| formula | space group | functional | remark | total magnetic moment per atom [Bohr magnetons per atom] |
|---|---|---|---|---|
| monoclinic MoO2 | P21/c | r2SCAN+rVV10 | - | 0.0 |
| tetragonal Nb2TiHfC4 | I-4m2 | DFT (r2SCAN) | - | 0.0 |
| tetragonal InAsO4 | I-4 | hybrid DFT (HSE06) | - | 0.0 |
| orthorhombic Fe4NiTe4 | Pmm2 | DFT (r2SCAN) | - | 0.0 |
| triclinic V7TiHf3BaO24 | P1 | hybrid DFT (HSE06) | the magnetic order is undecided | 0.1 |
| W3Mo3Re2Si16 | Pmmm | DFT (r2SCAN) | - | 0.0 |
| TaNiRh | I4mm | DFT (r2SCAN) | - | 0.0 |
| rhombohedral BiO | R-3m | r2SCAN+rVV10 | - | 0.0 |
| trigonal AlPt3Fe2 | P-3m1 | DFT (r2SCAN) | - | 0.0 |
| Dy2SiO5 | C2/c | DFT (r2SCAN) | 4f moments left out | 0.0 |
| triclinic SbB3Se6 | P-1 | r2SCAN+rVV10 | - | 0.0 |
| ZrPd2 | P6222 | r2SCAN+rVV10 | - | 0.0 |
| trigonal YDyF6 | P321 | DFT (r2SCAN) | 4f moments left out | 0.0 |
| tetragonal AlScP2 | I-42d | HSE06+D3 | - | 0.0 |
| triclinic La6Cs2Ge5Se7 | P1 | DFT (r2SCAN) | - | 0.0 |
| monoclinic Pd3Fe7 | C2/m | DFT (r2SCAN) | - | 2.1 |
| monoclinic Zr11Hg4N10 | C2/m | DFT (r2SCAN) | - | 0.0 |
| monoclinic Pt4Co5Mn | C2/m | DFT (r2SCAN) | - | 1.5 |
| monoclinic H6Si2C2O3 | C2 | r2SCAN+rVV10 | - | 0.0 |
| Ni12ZnSb3 | P4/mmm | DFT (r2SCAN) | the magnetic order is undecided | 0.1 |
| NiH4As2O8 | P2/c | r2SCAN+U | - | 0.0 |
| Ti8Ru13Ge7 | Cm | DFT (r2SCAN) | the magnetic order is undecided | 0.0 |
| Ca2Sb2O5 | P21/m | DFT (r2SCAN) | - | 0.0 |
| rhombohedral ThBi24Pb3Te24S4 | R3m | DFT (r2SCAN) | - | 0.0 |
| cubic TiMn3N4 | Pm-3m | DFT (r2SCAN) | the magnetic order is undecided | 0.4 |
| trigonal Cu2Mg2Sr2BaAs2P2 | P-3 | hybrid DFT (HSE06) | - | 0.0 |
| rhombohedral FeNi11Ca4O16 | R-3m | r2SCAN+U | the magnetic order is undecided | 0.2 |
| irarsite (IrAsS) | P2_13 | hybrid DFT (HSE06) | - | 0.0 |
| orthorhombic SnHfSe3 | Pnma | r2SCAN+rVV10 | - | 0.0 |
| monoclinic AlPt2NiFe2 | P2/m | DFT (r2SCAN) | - | 1.2 |
| orthorhombic Mn2SrO8 | Fddd | r2SCAN+U | - | 0.0 |
| trigonal Ti15BaC12S6 | P-31m | DFT (r2SCAN) | - | 0.0 |